Simulation summary

formula, space group, system, theory, remark, result
silicon, -, O_Si, DFT-r2SCAN, -, N_unpaired (q = 0) 0.0; N_unpaired (q = -1) 1; O local moment for q = -1 (PAW sphere) 0.01 Bohr magnetons
gas-phase reaction Al(CH3)ClI → Al(CH3)Cl + I, -, -, a collision-limit estimate on ωB97M-V//PBE0-D3(BJ) with Lindemann falloff, not checked against measurements, log10 of the upper limit to the rate constant in s⁻¹ at 300 °C in 100 Pa of N2 -15.2
reaction ZrCl(NH2)2(g) + e⁻ → Zr(NH2)2⁺(g) + Cl⁻(g) + e⁻, -, -, PBE0-D3(BJ)//ωB97X-D3(BJ), not checked against measurements, thermodynamic threshold energy at 0 K 7.88 eV
gas-phase dissociative electron attachment e⁻ + AlH2(OSiMe3) → AlH(OSiMe3)⁻ + H, -, -, B2GP-PLYP-D3(BJ)//ωB97X-D3(BJ), not checked against measurements, thermodynamic threshold energy at 0 K 2.39 eV
anatase TiO2 with 2 La for Ti and 2 Cl for O in 8 formula units, -, "lowest arrangement found, stress-free", HSE06 on r2SCAN+rVV10 geometries, the same calculation in r2SCAN+rVV10 missed its lab check; the rutile cell is probably only metastable; the rutile cell is partly reconstructed; the anatase cell is probably only metastable; the anatase cell is partly reconstructed; these methods wrongly put other TiO2 phases below rutile, E − E_rutile -1.8 meV per formula unit
wurtzite GaN, P63mc, "Fe on Ga's site next to interstitial N, charge -1, Cs symmetry, local vibrational mode: the highest of 3, mainly a stretch of N-N", RPBE at r2SCAN's lattice, -, ν_harm 1107 cm⁻¹
Cl/SiO2 (one atom on a pristine free-standing hexagonal bilayer), -, -, HSE06-D3(BJ) on r2SCAN+rVV10 geometries, barely checked against measurements, "binding energy at the most stable site (relative to the free atom, positive if bound) 0.09 eV; energy relative to ½ Cl2 (at its deepest site) 1.23 eV"
"cubic rocksalt (B1) GaN with calcium and titanium substituting 25% and 25% of the cations, respectively", -, "stress-free, one quasi-random Ga24Ca12Ti12N48 cell", HSE06 on r2SCAN+rVV10 geometries, the same calculation in r2SCAN+rVV10 missed its lab check, ΔE relative to wurtzite 304.3 meV per formula unit